cubic Y2O3 (Ia-3), Sn on Y's site, on the Y site with 6 O neighbours at a mean 2.28 Å, net spin 0 μB at charge -1 and 1 μB at charge -2 by DD-r2SCAN (remark: one charge is never the lowest (negative U)) -> ΔQ in the one-dimensional configuration coordinate diagram (-1/-2) 5.87 amu^½ Å, max. atomic displacement, -1/-2 0.42 Å